Simulation summary

[DFT-r2SCAN] HfRu4Si3 in Im-3m, no. 229: transverse speed of sound in a polycrystal = 3.491 km/s, elastic Debye temperature = 488.3 K
[CAM-B3LYP+SOC] Sn2Ca2SrBa in Pmn21, no. 31: transverse speed of sound in a polycrystal = 2.353 km/s, elastic Debye temperature = 233.3 K
[DFT-PBEsol] Na2LaBiSe4 in P2/m: transverse speed of sound in a polycrystal = 1.967 km/s, elastic Debye temperature = 216.8 K
[DFT-PBEsol] Mo2W in Fmmm, no. 69: transverse speed of sound in a polycrystal = 3.202 km/s, elastic Debye temperature = 427.0 K
[DFT-r2SCAN] ScGaIn2S6 in Pm: transverse speed of sound in a polycrystal = 2.179 km/s, elastic Debye temperature = 249.0 K
[DFT-PBEsol] Al4GaAs4P in I-4m2, no. 119: transverse speed of sound in a polycrystal = 3.309 km/s, elastic Debye temperature = 389.0 K
[PET-OMAD-S+D3(BJ) (machine-learned potential)] Ag4TeSe in P21, no. 4 (remark: doubtful: it relaxed to a cell whose proportions differ from the given one's by over 8%): transverse speed of sound in a polycrystal = 1.417 km/s, elastic Debye temperature = 178.0 K
[DFT-PBEsol] GeSn2C3 in P3m1: transverse speed of sound in a polycrystal = 3.905 km/s, elastic Debye temperature = 526.5 K
[DFT-PBEsol] NbNa3S2Se2 in Fmm2, no. 42: transverse speed of sound in a polycrystal = 1.583 km/s, elastic Debye temperature = 184.0 K
[DFT-PBEsol] ZrHfTl2S4Cl2 in Pm, no. 6: transverse speed of sound in a polycrystal = 1.440 km/s, elastic Debye temperature = 162.9 K
[DFT-PBEsol] SnVAsO6 in P312 (remark: not the ground state): transverse speed of sound in a polycrystal = 3.956 km/s, elastic Debye temperature = 595.5 K
[PET-OMat-S (machine-learned potential)] LaTi2CoIr in Cmcm: transverse speed of sound in a polycrystal = 1.721 km/s, elastic Debye temperature = 217.1 K